Computed values

HSE06 on r²SCAN+rVV10 geometries predicts that the polar Pca2₁ phase of Hf0.5Zr0.5O2 with 6.25 cat.% Gd and compensating vacancies on 1.56% of O sites ((001) film at -3% biaxial strain, one quasi-random Hf15Zr15Gd2O63 cell, uniform polarization reversal through the tetragonal structure) (remark: 4f levels left out) has a theoretical band gap (at the transition state) of 5.07 eV.
transition-state theory on optB88-vdW//r²SCAN+rVV10 gives the reaction [C7H5O]* + HfCp(NMe2)3 → NMe2* + [C7H5O]Hf(C5H5)(NMe2)2* (HfCp(NMe2)3 = (cyclopentadienyl)tris(dimethylamido)hafnium) at a full inhibitor layer of benzaldehyde (bound by benzaldehyde → C7H5O* + ½ H2; 2.0 per nm²) on bare W(110) (1.48 nm² cell, gas at 10 Pa) (remark: not checked against measurements; with estimated vibrations) a log10 of the rate constant of the reaction from the adsorbed state in s⁻¹ (250 °C) of -7.6.
RPBE on rescaled r²SCAN geometries predicts that cleavage on the (111) plane of TaC (Fm-3m, no. 225) (cut between atomic planes 1.29 Å apart, with C outermost on one side and Ta on the other) (remark: not checked against measurements) has a relaxed work of separation (both faces together, in the 1×1 cell) of 7.64 J/m², a rigid work of separation (both faces together, unrelaxed) of 8.98 J/m² and a peak traction (in rigid separation, estimated at r2SCAN's peak opening) of 63.7 GPa.
ωB97X-D3(BJ) predicts that gaseous NF2⁺ (singlet, cation of: nitrogen difluoride) has a harmonic wavenumber (mode 1 of 3 in ascending order) of 748 cm-1, a harmonic wavenumber (mode 2 of 3 in ascending order) of 1311 cm-1 and a harmonic wavenumber (mode 3 of 3 in ascending order) of 1379 cm-1.
r²SCAN+rVV10 predicts that a free-standing (010) slab of polar orthorhombic (Pca21) ZrO2 with 2 cation layers (polar axis c, with 2 × (O replaced by 2 F) on each face per 27 Å² cell) (remark: not checked against measurements; the film left that phase as it relaxed, and what it became depends on the search) has an effective coordination number in cation layer 1 (counted from the surface, mean of both faces) of 6.9.
r²SCAN+rVV10 predicts that thiophene adsorbed on hydroxylated monoclinic HfO2(-111), with 2.3 terminal OH and 2.3 bridging OH per nm² (coverage 0.76 per nm², intact) has a shortest bond from adsorbate S to surface Hf of 2.92 Å and a largest change in S-C bond length on adsorption of 0.015 Å.
RPBE ΔSCF on r²SCAN+rVV10 geometries predicts that a C atom (in C10H10Co2O4; bonded to C and 2 Co, and to 3 Rh of the surface) of reacted dicobalt hexacarbonyl tert-butylacetylene (split into C10H10Co2O4 (on Rh) and 2 × CO (on Rh)) on bare Rh(111) (coverage 1.01 per nm²) (remark: not checked against measurements; other products may be lower) has a core-level C 1s binding-energy shift (relative to C bonded to H, C and 2 Co in gaseous CCTBA, after adding the adsorbate-free surface's work function) of -1.04 eV.
RPBE-D3//r²SCAN+rVV10 gives SiMeCl3 adsorbed on Si0.5Ge0.5(100)-(2×1), with one H on each dimer atom (coverage 0.82 per nm², intact) (remark: not checked against measurements; one random arrangement of the alloy) an adsorption energy (negative if bound) of -0.32 eV.
LC-ωPBE-D3(BJ)/SMD//B3LYP-D4 with no outer waters predicts that the aqueous equilibrium [Ni(H2O)6]²⁺ + SO3²⁻ ⇌ [Ni(SO3)(H2O)5] + H2O (ligand, in any protonation state: sulfite) (remark: the same calculation in ωB97M-V/SMD missed its lab check; the method's mean absolute error on like measurements is 8.8 log units) has a log10 of the binding constant at 25 °C of 17.0.
r²SCAN-D4//ωB97X-D3(BJ) gives the CrOCl⁺ + O + 2e⁻ channel in electron ionization of gaseous CrO2Cl (remark: not checked against measurements; the double hybrid and the other functionals disagree; a ground state's spin is unsure) a thermochemical threshold energy at 0 K of 14.28 eV.
RPBE gives B trapped at a vacancy in Co (Fm-3m, no. 225) (ferromagnetic, vacancies in equilibrium, under 1 bar each of B2H6 and H2, if no compound forms) (remark: not checked against measurements) a log10 of the solubility in B atoms per host atom (100 °C) of -6.0.
r²SCAN gives a defect pair of a C substitutional and a Zn substitutional in Si (net spin 1 μB at charge -1 and 0 μB at charge -2) (remark: this method missed its lab check) a transition level above valence band (-1/-2) of 0.48 eV and a transition level below conduction band (-1/-2) of 0.30 eV.